Calculations on the etch step (*Si)2SiCl2 → the surface without it + SiCl2(g) (SiCl2 leaving; once the site has reacted with 1 HCl) on (2×1) Si(100) with H on every dimer atom, one each (simulation cell with a 1.18 nm² cross-section parallel to the surface) with RPBE//r²SCAN+rVV10 (remark: r2SCAN+rVV10 missed its lab check on barriers; a spin crossing wasn't calculated; its electronic state is in doubt; the saddle may be that of another motion) yield a kinetic barrier of 2.20 eV and a backward barrier from the adsorbed product state of 0.08 eV.
With r²SCAN on HSE06 geometries, we obtain for the Si vacancy (V_{Si}) in β-trisilicon tetranitride (charge -3, spin 1/2, about Cs symmetry, nucleus: N with 3 Si at 1.73 Å, 2.81 Å from the atom with the most spin) (remark: in a test radical the isotropic part was over 25% off the all-electron value) a ¹⁴N isotropic hyperfine coupling constant of 1.35 MHz and a ¹⁴N dipolar HFCC A_dip (A∥ = A_iso + 2A_dip) of 0.93 MHz.